DFT results

* monoclinic AlNbO4(20-1)/cubic CaF2(110) interface: r2SCAN+rVV10 with HSE06 band edges valence band offset (AlNbO4 relative to CaF2) 2.75 eV, conduction band offset (AlNbO4 relative to CaF2) -1.63 eV
* orthorhombic Sb2S3(100)/cubic Cu3TaSe4(110) interface: r2SCAN+rVV10 with HSE06 band edges valence band offset (Sb2S3 relative to Cu3TaSe4) -1.04 eV, conduction band offset (Sb2S3 relative to Cu3TaSe4) -1.65 eV
* tetragonal Mn2Au(103) with a tetragonal In(001) overlayer, lattice match 3: r2SCAN+rVV10 work of separation 2.11 J/m2, d_min (film–substrate) 2.82 Å, Φ(In) − Φ(Mn2Au) -0.429 eV
* monoclinic HfTe3(001)/orthorhombic Zn2SnO4(001) [spinel (100)] Schottky contact: r2SCAN+rVV10 with HSE06 band edges (remark: this method failed a lab check: a barrier's change between two metals on one substrate) ΦBn 1.29 eV, ΦBp 1.52 eV
* tetragonal LaCuOSe(102) with a cubic LaS(100) overlayer: r2SCAN+rVV10 d_min (film–substrate) 2.45 Å, interface dipole potential step ΔV -0.361 eV
* rhombohedral MgTiO3(01-12)/cubic Si(110) interface, lattice match 2: r2SCAN+rVV10 with HSE06 band edges valence band offset (MgTiO3 relative to Si) -4.01 eV, conduction band offset (MgTiO3 relative to Si) 0.141 eV
* hexagonal SrIn2P2(0001) with a rhombohedral GeSb2Te4(0001) overlayer: r2SCAN+rVV10 d_min (film–substrate) 3.23 Å, interface dipole potential step ΔV -0.0452 eV
* cubic Ta(100)/orthorhombic BaGeO3(001) Schottky contact: r2SCAN+rVV10 with HSE06 band edges (remark: this method failed a lab check: a barrier's change between two metals on one substrate) ΦBn 0.0291 eV, ΦBp 5.48 eV